Calculated properties

r2SCAN predicts that GaTa5Si2 (space group I4/mcm) has a Si–Si nearest-neighbor distance of 2.41 Å, a nearest-neighbour Ta–Si distance of 2.58 Å and a nearest-neighbour Ta–Ga distance of 2.74 Å.